Simulation summary

Q: What does MACE-MPA-0 (machine-learned potential) give for MgCd₂Mn₃Te₆ in P4/mmm, tetragonal (at 2 GPa)?
A: The average volume per atom is 25.5 Å^3/atom.

Task: estimate the PET-OMat-S (machine-learned potential) result for GeSiN₂O in Cm, monoclinic (-2% uniaxial strain along [100]).
Answer: average volume per atom 12.9 Å^3/atom

Q: What does PET-OMAD-S (machine-learned potential) give for MoGeC₂ in P6₃mc, hexagonal (at 6 GPa)?
A: The average volume per atom is 12.0 Å^3/atom.

Q: What does BLYP give for Ag₃CuNi₂Sn₂ in P4̄m2, tetragonal (+1.6% biaxial strain in the (001) plane) (remark: doubtful: it relaxed to a cell whose proportions differ from the given one's by over 8%)?
A: The average volume per atom is 17.6 Å^3/atom.

Task: estimate the DFT (LDA) result for CaO₂ (calcium peroxide) in I4/mmm, tetragonal.
Answer: average volume per atom 11.3 Å^3/atom

Q: What does PBEsol+U give for CuGeO2 in P4/nmm?
A: The average volume per atom is 13.9 Å^3/atom.

Q: What does MACE-MPA-0 (machine-learned potential) give for Y₂Sc₂InN₅ in I4mm, tetragonal (+1% biaxial strain in the (001) plane)?
A: The average volume per atom is 13.4 Å^3/atom.

Q: What does DFT-r2SCAN give for γ-tin nitride?
A: The average volume per atom is 13.2 Å^3/atom.